At the HSE06+D3 level, a 2D form of Bi2SSb4Te8 [Cm, monoclinic] (1 layer) shows a cleaving energy of 0.24 J/m².

At the optB86b-vdW+U level, a neutral F interstitial defect in CaO4U [R-3m, rhombohedral] (24-atom cell) shows a cell spin magnetic moment of 1.001 μB and a largest atomic spin magnetic moment of 0.179 μB.

At the r2SCAN+D3(BJ) level, a neutral Ga vacancy (site 2 of 2) in Ba2InGa3 [Fmmm] (24-atom cell) shows an electronic DOS in a window of about ±0.4 eV centered on the Fermi energy of 0.560 states/eV per atom.

At the r2SCAN level, Sb at the As position (site 1 of 2) in AsHf2 [P31m, trigonal] (1 in 9) shows a substitution energy E_sub of 1.72 eV.

According to r2SCAN, neutral interstitial Sb in CaSb3 [C2/m, monoclinic] (32-atom cell, Sb-rich) has a defect formation enthalpy ΔHf of 1.61 eV.

According to MS0, C6CrTi3V2 [C2/m, monoclinic] has an electronic DOS in a window of about ±0.4 eV centered on the Fermi energy of 0.397 states/eV per atom.

According to SevenNet-0 (machine-learned potential), Hf3N3Zr [R3m, rhombohedral] (remark: without LO-TO splitting) has a highest-frequency Γ mode without LO–TO splitting of 481 cm-1.

At the r2SCAN+SOC level, the (001) surface of CaPtGe [P21/c] (7.0 Å film) shows a calculated VBM–CBM gap of 0.00 eV.

At the rMS-RPBEl level, Mo8Ta2W(1 0 0) surface [C2/m, monoclinic] (15.5 Å film) shows an electron work function of 3.84 eV.

According to PET-OMat-S (machine-learned potential), CoGaZr4 [P4/mcc, tetragonal] has a second-order elastic constant C11 of 153.8 GPa, a second-order elastic constant C12 of 87.31 GPa, a second-order elastic constant C13 of 64.64 GPa, a second-order elastic constant C33 of 142.4 GPa and a second-order elastic constant C44 of 41.27 GPa.

According to MACE-MPA-0 (machine-learned potential), FeSc5(1 0 0) surface [C2/m, monoclinic] (15.3 Å film) has a surface energy of 0.83 J/m².

At the r2SCAN+SOC level, AlLa3Zn2(1 1 0) surface [P4/mmm, tetragonal] (10.4 Å film) shows an electron work function of 2.91 eV.

At the HSE06 level, Mo at the Cr position (site 1 of 2) in AgBiCr2O8 [I-4, tetragonal] (1 in 8) shows a calculated widest band gap in the vicinity of the Fermi level of 2.537 eV and a calculated HOMO-LUMO energy gap ΔEHL of 2.537 eV.

According to SOGGA, B2CPt2Th(1 0 0) surface [I4/mmm, tetragonal] (3.8 Å film) has an electron work function of 4.41 eV.

According to PBEsol, Si at the Zn position in LiNbO3-type O3TiZn [R3c, rhombohedral] (1 in 8) (remark: doubtful: two programs disagree under PBEsol) has a cell spin magnetic moment of 2 μB and a largest atomic spin magnetic moment of 0.328 μB.

At the HSE06 level, the (100) surface of Mg3S2Se [Immm] (9.3 Å film) shows a valence band maximum below the vacuum level of 5.49 eV.